r2SCAN meta-GGA gives Ar migration by the interstitial mechanism in Ru in P63/mmc (at the highest saddle for diffusion in three dimensions, Ar next to 5 Ru) (remark: rough, from a coarse k-mesh) a relaxation volume of 24.6 Å^3.